KSr2O6I [R-3], (11-20) biaxial strain, ε = -0.75%
functional: GGA-PBEsol
static dielectric constant κ: 10

Rb2InScS4 [P-3m1]
functional: r2SCAN meta-GGA
min. optical phonon freq. at Γ (imag. as negative): 48.50 cm-1
⟨ε∞⟩: 5.058
zero-frequency electronic refractive index (directional average): 2.249
linear birefringence (e-ray index minus o-ray index): -0.277